Calculated properties

r2SCAN gives an O atom (bonded to 3 Ga; 2.57 Å from the defect) at an O vacancy holding two H (charge 0; as two H on metals; the missing O was bonded to 1 In, 1 Ga and 1 Zn; nearest metals Ga at 1.8 Å, Zn at 2.2 Å, In at 2.3 Å, Zn at 2.8 Å and Ga at 3.6 Å) in InGaZnO4 (amorphous) (remark: such values missed their lab check; a learned potential made the glass; includes a lasting rearrangement of the glass) a ¹⁷O C_Q of 5.55 MHz and an EFG asymmetry parameter η of 0.42.